Simulation summary

Within PBEsol, TiIrSi₄ in No. 38 is found to have a heat of formation of -0.38 eV/atom.
Pb₂CGe in No. 115 was studied in PBE, where its heat of formation equals 0.97 eV/atom.
Within LDA, AlTaSe4 in I41md (remark: doubtful: it includes the strain energy of another functional's geometry) is found to have a heat of formation of -0.58 eV/atom.
Within SCAN, NbWTe4 in Cm (remark: doubtful: it includes the strain energy of another functional's geometry) is found to have a heat of formation of -0.22 eV/atom.
Within rev-vdW-DF2, ZrGe₅N₈ in No. 166 is found to have a heat of formation of -0.23 eV/atom.
VCo₂Pd in No. 166 was studied in PBE, where its heat of formation equals -0.14 eV/atom.
Within SevenNet-0 (machine-learned potential), ordered In₀.₅Ga₀.₅P₀.₂₅As₀.₇₅ in No. 160 is found to have a heat of formation of -0.27 eV/atom.
RbK₂Mn₃F₉ in No. 194 was studied in PBE+U, where its heat of formation equals -3.01 eV/atom.